Simulation summary

Formula & Space group & Functional & Shear modulus [GPa] & Young modulus [GPa] \\
\hline
calcium manganese titanium oxide (Ca$_{2}$MnTiO$_{5}$) & No. 46 & r2SCAN+U & 56 & 148 \\
gold thallium antimonide (Au$_{4}$Tl$_{2}$Sb) & No. 2 & r²SCAN & 10 & 28 \\
CdI2-type vanadous chloride & - & r2SCAN+rVV10 & 14 & 36 \\
Ag$_{3}$Al intermetallic & No. 194 & r²SCAN & 24 & 66 \\
barium gallium tin selenide (Ba$_{4}$Ga$_{4}$SnSe$_{12}$) & No. 114 & r2SCAN+rVV10 & 17 & 45 \\
lanthanum magnesium silicide (LaMgSi$_{2}$) & No. 141 & r2SCAN+rVV10 & 59 & 141 \\
BaPd$_{2}$Sn intermetallic & No. 59 & r2SCAN+rVV10 & 19 & 50 \\
tantalum aluminum carbide (Ta$_{3}$Al$_{2}$C) & No. 213 & r²SCAN & 134 & 334 \\